First-principles data

Task: estimate the r²SCAN result for a (100) slab of Co₃Ni intermetallic in Pm3̄m (CoNi termination above 2 Co).
Answer: work function φ 4.56 eV

Q: What does r2SCAN with HSE06 band edges give for Ho incorporated on the Ba sublattice (HoBa) in Ba₂GeO₄ in P2₁/c (Wyckoff position 4e at (0.04, -0.0, 0.3)) (remark: 4f levels left out)?
A: The transition level ε(+/-) measured from the VBM is 4.16 eV and the transition level ε(+/-) measured down from the CBM is 1.66 eV.

Task: estimate the r²SCAN result for a (100) slab of CsNH₂SO₃ in P2₁/c (H termination above O, from the bulk band edges).
Answer: E_vac − E_VBM 6.23 eV

Q: What does r²SCAN give for the (210) surface of Gd2Si2O7 in Pnma (ending in O over O)?
A: The position of filled surface states above the valence band edge is 0.62 eV, the offset of the empty surface band minimum below the bulk CBM is 0.51 eV and the half the trace of the surface stress tensor (tensile positive) is 0.2 N/m.

Q: What does r²SCAN give for a defect pair of a vacancy on the N sublattice and P incorporated on the N sublattice (VN–PN) in GaN (gallium nitride)?
A: The transition level ε(3+/+) measured from the VBM is -0.13 eV, the transition level ε(+/0) measured from the VBM is 2.05 eV and the transition level ε(0/-) measured from the VBM is 2.28 eV.

Task: estimate the r2SCAN with HSE06 band edges result for Al incorporated on the Zn sublattice (AlZn) in ZnSb₂O₄ in P4₂/mbc.
Answer: transition level ε(+/0) measured from the VBM 3.49 eV and transition level ε(+/0) measured down from the CBM 0.14 eV

Task: estimate the r²SCAN result for a dilute Al dopant in ZrSnTe (zirconium tin telluride) in P4/nmm (remark: it replaces Sn).
Answer: heat of solution ΔH_sol at the solubility limit -0.11 eV and volume change ΔV -8.6 Å³ per solute atom

Task: estimate the HSE result for a defect pair of a substitutional Ge dopant and a substitutional As dopant (GeSi–AsSi) in Si.
Answer: binding energy Eb (positive means attraction) for As_Si⁺ + Ge_Si⁰ ⇌ (As_Si–Ge_Si)⁺ 0.01 eV

Q: What does r2SCAN+rVV10 give for a (010) slab of Ba₃GaS₄Br in Pnma (Ba termination above S, from the bulk band edges)?
A: The E_vac − E_VBM is 4.06 eV.

Q: What does HSE give for F incorporated on the O sublattice (FO) in Rb₂(OH)Br in P2₁/m?
A: The transition level ε(+/-) measured from the VBM is 3.86 eV and the transition level ε(+/-) measured down from the CBM is 1.19 eV.

Q: What does r2SCAN with HSE06 band edges give for a vacancy on the Pb sublattice (VPb) in PX-phase PbTiO₃ (growth conditions giving the lowest defect formation energy) (remark: further charges may be stable)?
A: The defect formation energy at mid-gap is 1.32 eV.

Q: What does r2SCAN with HSE06 band edges give for orthorhombic perovskite LaTmO₃?
A: The p-type pinning energy E_pin(p) − E_VBM is 0.79 eV and the n-type doping limit below the CBM is 1.00 eV.

Q: What does HSE give for a (100) slab of CdZnGe₂P₄ in I4̄ (2 P termination above CdZnGe₂, from the bulk band edges)?
A: The conduction band minimum below the vacuum level is 3.72 eV.

Q: What does r²SCAN give for an electron trapped by its own lattice distortion in Lu₂Si₂O₇ in C2/m (remark: no self-trapped carrier was found)?
A: The polaron binding energy is 0.00 eV.

Task: estimate the r²SCAN result for Fe diffusing interstitially in monoclinic HfO₂ (3+ charge state, unpaired electrons: 3) (remark: If the spin changes on the way, to 5 unpaired electrons, the barrier in r2SCAN could be as low as 3.09 eV; If the spin changes on the way, to 5 unpaired electrons, the barrier in HSE06 could be as low as 2.86 eV).
Answer: migration barrier for 3D diffusion 3.42 eV

Task: estimate the r²SCAN result for a dilute Fe dopant in SrAl₄ intermetallic in I4/mmm (remark: it replaces Al).
Answer: heat of solution ΔH_sol at the solubility limit 0.63 eV, volume change ΔV -9.6 Å³ per solute atom and impurity magnetic moment 2.6 μ_B

Q: What does r2SCAN+rVV10 with HSE06 band edges give for interstitial S (Sᵢ) in ordered Hg₀.₅Cd₀.₅S in Pna2₁?
A: The emission linewidth at 300 K for electron capture by the +1 charge state is 0.36 eV.

Task: estimate the r²SCAN result for a (110) slab of FeNi₇ intermetallic in Fm3̄m (a half-occupied layer of Ni termination above FeNi₃).
Answer: work function φ 4.51 eV

Q: What does r2SCAN+U give for a (100) slab of BiMnO(AsO₄) in P1̄ (BiO termination above O)?
A: The surface energy per unit area is 0.48 J/m^2.

Q: What does HSE give for Gd incorporated on the Mg sublattice (GdMg) in ordered MgTe₀.₅Se₀.₅ in P3m1 (1a position with (x, y, z) = (0, 0, 0)) (remark: further charges may be stable; 4f levels left out)?
A: The transition level ε(+/0) measured from the VBM is 2.60 eV and the transition level ε(+/0) measured down from the CBM is 0.06 eV.

Q: What does r2SCAN+rVV10 with HSE06 band edges give for Mg incorporated on the Bi sublattice (MgBi) in rhombohedral BiI₃ in R3̄ (equilibrated with the crystal's decomposition phases) (remark: further charges may be stable)?
A: The defect formation energy at mid-gap is 0.47 eV.

Q: What does HSE give for ZrGeTe₃Se in Cmc2₁?
A: The theoretical single-layer band gap is 1.54 eV.

Q: What does HSE give for a defect pair of Zr incorporated on the Al sublattice and C incorporated on the O sublattice (ZrAl–CO) in α-Al₂O₃ in R3̄c (remark: C_O–Zr_Al(+5) may not be converged; the host may rearrange around C_O–Zr_Al(+5); C_O(+4) may not be converged)?
A: The binding energy Eb (positive means attraction) for C_O⁴⁺ + Zr_Al⁺ ⇌ (C_O–Zr_Al)⁵⁺ is -1.26 eV.

Q: What does r²SCAN give for the (111) surface of Ba2ZnMoO6 in Fm-3m (ending in half a plane of Zn over BaO3)?
A: The position of filled surface states above the valence band edge is 0.22 eV and the half the trace of the surface stress tensor (tensile positive) is -0.7 N/m.